Computed values

| crystal | symmetry | system | functional | result |
|---|---|---|---|---|
| VNbN2 | P-6m2, No. 187 | - | r²SCAN | near-Fermi-level density of states (DOS, window half-width ≈ 0.4 eV) 0.184 states/eV per atom; ΔE relative to the Imm2 configuration 22.02 meV atom⁻¹ |
| HfV3Mg2C2 | P3m1 | on the lattice of HfV3Pb2C2 | PBEsol | calculated Eg 0.00 eV |